Computed values

We ran HSE06 ΔSCF on r2SCAN+rVV10 geometries on an N atom (in C6H19N3OTa; bonded to 2 C and Ta; N-C 1.46 Å, N-Ta 1.98 Å; one of 2 alike) of the adsorbed product of the step O-Ta(NMe2)4* + H2O → O-Ta(NMe2)3(OH)* + HNMe2 (earlier: Ta(NMe2)5 binds at O-H and loses NMe2 as HNMe2) on OH-terminated α-cristobalite SiO2(101) bearing 4.9 single Si–OH groups per square nanometer (adsorption density 0.61 nm⁻²) (remark: its lab check passed, but had no case like this; the product may have lower forms) and found that its N 1s binding energy (referenced to the vacuum level of the adsorbate-free surface, calibrated to one measured line) is 404.09 eV.
We ran r2SCAN ΔSCF on r2SCAN+rVV10 geometries on an N atom (in F4H3MoN2; bonded to 2 H and N; donating an H bond to F) of the adsorbed product of the step N-MoF5* + N2H4 → N-MoF4(NHNH2)* + HF (earlier: MoF6 binds at N-H and loses F as HF) on β-Si3N4(0001) with 6.0 NH2 and 6.0 NH per nm² (coverage 0.67 per nm²) (remark: its lab check passed, but had no case like this; the product may have lower forms) and found that its N 1s binding energy (referenced to the vacuum level of the adsorbate-free surface, calibrated to one measured line) is 403.62 eV, its N 1s CLS relative to the substrate component is 3.20 eV, its ΔBE_initial(N 1s) vs. substrate peak is 2.31 eV and its final-state contribution to the N 1s core-level shift relative to the substrate peak is 0.89 eV.